First-principles data

* CuCdHfSnO6 (R3): revPBE (remark: doubtful: it includes the strain energy of another functional's geometry) energy of mixing from CuCdSn2O6 and CuCdHf2O6 in the R3 structure 9.772 meV/atom